Crystal & Symmetry & System & Method & Remark & Principal ⁹¹Zr hyperfine value (smallest in size) [MHz] & Principal ⁹¹Zr hyperfine value (middle in size) [MHz] & Principal ⁹¹Zr hyperfine value (largest in size) [MHz] \\
\hline
monoclinic ZrO2 & P21/c, No. 14 & Ir on the Zr site (Ir_Zr), charge -2, spin 1/2, about C1 symmetry, nucleus: Zr with 7 O at 2.06 to 2.29 Å and 1 Ir at 2.83 Å, 2.83 Å from the atom with the most spin & HSE & hardly checked against measurements for such a metal; this charge is never the stable one; the isotropic part is numerically unsure by about 3 MHz; the isotropic part lacks core polarization & 1.99 & 2.46 & 3.60 \\